1. β-Ga2O3 (C2/m) with W on 2.5% of the Ga sites (9.5×10²⁰ cm⁻³), periodic array of neutral dopants, site beside 6 O, at the undoped r2SCAN lattice, no spin-orbit coupling: TASK on r²SCAN geometries (remark: not checked against measurements) theoretical mean energy of the lowest majority-spin impurity band in the gap (above the valence band edge) 3.33 eV, theoretical bottom of the lowest majority-spin impurity band in the gap (above the valence band edge) 3.32 eV, theoretical top of the lowest majority-spin impurity band in the gap (above the valence band edge) 3.33 eV, filling fraction of the lowest in-gap impurity band in the majority spin channel 100 %, share on W of the lowest majority-spin impurity band in the gap 81 %, share on W's neighbors of the lowest majority-spin impurity band in the gap 10 %
2. the second transition state in the aqueous oxidation of the Ge-Ge bond of Ge(GeH3)(OH)2-GeH3 (a cluster model of germanium) by peracetic acid with HF, 3 further explicit waters, etchant at 1 mol/L, its parts already together, multistep oxidation; at this point: 2 Ge-O bonds form, Ge-Ge breaks and O-O breaks: B3LYP-D4/C-PCM Ge(central)–Ge(leaving) bond length 2.575 Å, magnitude of the imaginary wavenumber 492 cm-1, length of the partially formed Ge-O bond 3.251 Å, angle of the bond being formed to the leaving-group bond 89 degrees
3. amorphous indium gallium zinc oxide with an atomic ratio of In:Ga:Zn = 1:3:6, O atom (neighbours Ga at 1.84 Å (which has 4 O), Zn at 1.93 Å (4 O), Zn at 1.97 Å (4 O), Zn at 2.39 Å (5 O)), defect-free, melt-quenched sample 1, broadened by 1 eV, energy scale aligned to the experimental peak of ZnO: LAK with a full core hole on r²SCAN geometries (remark: such values missed their lab check; a learned potential made the glass) O K-edge absorption threshold (taken at a cross-section of 0.25 Mb) 532.45 eV, center of gravity of the O K-edge absorption from 528 to 548 eV 538.46 eV, O K-edge XAS peak position (1st of 3 peaks) 534.6 eV, position of the 2nd of 3 oxygen K-edge absorption peaks 540.4 eV, O K-edge XAS peak energy E_peak (3rd of 3) 542.2 eV
4. gaseous Rh(CO)(PH3), name: carbonyl(phosphine)rhodium: B2GP-PLYP-D3(BJ)//ωB97X-D3(BJ) (remark: not checked against measurements; a ground state's spin is unsure) adiabatic IP 7.08 eV
5. amorphous InGaZnO4 of low density (5.24 g/cm³), In atom (bonded to 6 O; 3.37 Å from the defect) at interstitial H (charge -1; as a hydroxyl; nearest metals Zn at 2.5 Å, In at 2.7 Å, In at 2.9 Å, Zn at 3.0 Å and In at 3.4 Å): LAK on r²SCAN geometries (remark: such values missed their lab check, which had only other elements; a learned potential made the glass; the structure isn't a minimum in HSE06; it may ionize in a larger cell; metals trap two of the electrons, and in HSE06 such forms are almost never as stable as charge +1) ¹¹⁵In nuclear quadrupole coupling constant (C_Q) 232 MHz
6. OH-terminated amorphous SiO2 (4.1 OH nm⁻²), Mg atom (bonded to 4 O of the surface) of the adsorbed product of the step O-H* + O-Mg(C5H5)* → (O)2Mg* + CpH (earlier: MgCp2 binds at O-H and loses Cp as CpH), adsorption density 0.69 nm⁻²: HSE06 ΔSCF on r²SCAN+rVV10 geometries (remark: not checked against measurements; one small patch, and a learned potential made the glass; the surface is metastable, as it has a lower form; the product may have lower forms) core-level Mg 2p3/2 binding-energy shift (relative to Mg bonded to 10 C in gaseous MgCp2) 1.44 eV
7. the gas-phase dissociative electron attachment e⁻ + In(EtCp)Me2 → InMe2 + EtCp⁻: PBE0-D3(BJ)//ωB97X-D3(BJ) (remark: not checked against measurements) thermochemical reaction threshold ΔE(0 K) 0.86 eV
8. Ru(0001), with a full layer of H in fcc hollows versus amorphous HfO2 with 6.7 OH per nm², initial uptake of MoO2Cl2 after the inhibitor (dimethylamino)trimethylsilane (100 Pa; a layer with a one-molecule gap in each cell wherever it stays), partial pressure of the precursor: 10 Pa: transition-state theory on rev-vdW-DF2//r²SCAN+rVV10 (no better than guessing on published processes) (remark: this method missed its lab check on sticking probabilities; first steps on ideal surfaces, not a film's selectivity; one patch of a glass that a learned potential made; the limits are for a further step that takes 1 s or no time; this approach missed its lab check on selectivity) lower limit of log10 of the uptake rate on H-covered Ru over that on HfO2 (250 °C) -16.4, upper limit of log10 of the uptake rate on H-covered Ru over that on HfO2 (250 °C) -10.7
9. Ge(001)-(2×1):Cl, reaction SiH4(g) + Cl* → H* + SiH3Cl(g) (exchange with a surface group; the two bonds swap partners) at a surface Sn atom next to Ge, in-plane supercell area 2.56 nm²: r²SCAN+rVV10 ΔZPE‡ (transition state minus adsorbed state) -0.03 eV, zero-point vibrational energy (ZPVE) correction to the TS energy, relative to the separated reactants 0.03 eV, ZPE correction to the adsorption energy of the unreacted adsorbed state 0.05 eV, ZPE contribution to the overall reaction energy, with reactants and products both at infinite separation 0.01 eV
10. dissociation of Ta(NH2)Br2* into Ta(NH2)Br* and Br* on N-terminated ε-TaN(10-11): harmonic transition-state theory on RPBE//rev-vdW-DF2 log10 of the rate constant of the forward reaction in s⁻¹ at 200 °C 11.9, log10 of the rate constant of the forward reaction in s⁻¹ at 300 °C 11.9, log10 of the rate constant of the forward reaction in s⁻¹ at 400 °C 11.9, log10 of the backward rate constant in site⁻¹ s⁻¹ at 300 °C and unit coverages 5.9
11. SiCl4 on GaAs(110) where each outermost Ga holds one OH and each outermost As holds one H, molecular adsorbate, areal density 0.74 nm⁻²: r²SCAN+rVV10 (remark: the surface is metastable, as it has a lower form; at best metastable, as a reacted form is lower in r2SCAN+rVV10) deformation energy of the substrate 0.57 eV, E_def(adsorbate) 2.50 eV, adsorbate-surface interaction energy E_int at the adsorbed geometry -3.64 eV, nonlocal dispersion component of E_ads -0.41 eV, change in zero-point vibrational energy on adsorption 0.02 eV, maximum adsorbate vibrational wavenumber (harmonic approximation) 726 cm-1
12. wurtzite gallium mononitride (P6_3mc), nitrogen interstitial (N_i), in the q = +3 charge state: DFT-r2SCAN (remark: such values missed their lab check) N 1s initial-state CLS (binding-energy scale, perfect-crystal reference) of one atom at a distance of 0.0 Å from the defect centre 6.31 eV, N 1s initial-state CLS (binding-energy scale, perfect-crystal reference) of one atom at a distance of 1.1 Å from the defect centre 6.14 eV, mean N 1s BE shift vs. defect-free bulk in the initial-state approximation (2 atoms 2.7 Å from the defect centre, lower-valued of 2 groups at this distance) 1.27 eV, initial-state N 1s core-level binding energy shift relative to the pristine crystal, averaged over 2 atoms at 2.7 Å from the defect center (higher value of 2 inequivalent site types at that distance) 1.42 eV, initial-state N 1s core-level binding-energy shift relative to the perfect crystal (single atom 3.3 Å from the defect center, lower value of the 2 inequivalent sites at that distance) 1.17 eV, initial-state N 1s core-level binding energy shift relative to the pristine crystal, averaged over 2 atoms at 3.3 Å from the defect center (higher value of 2 inequivalent site types at that distance) 1.34 eV